Q: What does DD-PBE0 give for Cl on O's site in amorphous InGaZnO4 of low density (4.75 g/cm³) (at an O site originally bonded to Zn at 2.06 Å, In at 2.07 Å, In at 2.09 Å) (remark: a learned potential made the glass; not checked against measurements; one site in one model; one of its charges may have a lower form; the ion has left its site, so it's more like an interstitial near a neutral vacancy; includes a lasting rearrangement of the glass)?
A: The transition level ε(−/+) measured down from the CBM is 0.69 eV.